With rigid-ion Morse (force field), we obtain for SnSi3O8 (C2) (remark: without LO-TO splitting) a highest zone-center phonon of 1057 cm-1.
Calculations on V2OH2F2 (C2/c, No. 15) (shear strain of +1.2% between the [010] and [001] directions) with optB88-vdW yield a largest spin moment on one atom of 1.877 μB.
With DFT (PBEsol), we obtain for MoTi3Se6 (R-3, No. 148) a volume of 19.1 Å³/atom.
Calculations on Ga5InAg (P4/mmm, No. 123) with DFT (r2SCAN) yield a formation energy of 0.11 eV/atom.
With OFR2, we obtain for LuKO2 (P63/mmc, No. 194) (10 GPa) a theoretical smallest direct gap of 4.059 eV.
Calculations on Ir3Mo (Cmcm, No. 63) with SevenNet-l3i5 (machine-learned potential) yield a formation energy of -0.37 eV/atom.
With TPSS, we obtain for RaN2 (C2/c, No. 15) (+1.5% (010) biaxial strain, out-of-plane dimension fixed) a density of states within about 0.2 eV of the Fermi level of 0.591 states/eV per atom.
With SevenNet-l3i5 (machine-learned potential), we obtain for ReCo2Ge (Fm-3m) a volume of 12.6 Å³/atom.
With PET-OMat-S (machine-learned potential), we obtain for Ir4La2GeSi3 (P-4m2, No. 115) (biaxially strained by -2.4% in the (001) plane) an energy relative to the unstrained cell of 15.65 meV/atom and a mean in-plane stress, positive in tension of -5.813 GPa.
Calculations on Al8W (I4/mmm, No. 139) with r2SCAN+SOC yield a density of states within about 0.2 eV of the Fermi level of 0.450 states/eV per atom.
Calculations on gallium (R-3m, No. 166) with DFT-LDA yield a density of states within about 0.4 eV of the Fermi level of 0.283 states/eV per atom.
Calculations on AlWO4 (Cmmm, No. 65) (-0.75% [010] uniaxial strain) with vdW-DF-cx yield a density of states within about 0.2 eV of the Fermi level of 0.217 states/eV per atom.